Calculated properties

## AgAuCl4, neutral Cl vacancy (2-fold site) in a sheet, 36-atom cell
GGA-PBEsol results
remark: doubtful
valence band maximum below the vacuum level: 6.56 eV

## Zr6PtIn (Pm-3, no. 200), substitutional hafnium impurity at the zirconium site (Hf_Zr), 1 in 24
r²SCAN results
density of states within about 0.4 eV of the Fermi energy: 0.968 states/eV per atom

## La6PAs5(010) (C2/m, no. 12), 19.4 Å film
HSE results
density of states within about 0.2 eV of the Fermi energy: 0.092 states/eV per atom

## Mg2ZnNiO4 (Cmmm, no. 65)
GGA-PBEsol results
remark: not the ground state; doubtful: the gap is so narrow that the bands may be inverted
CBM effective mass: 0.81 m0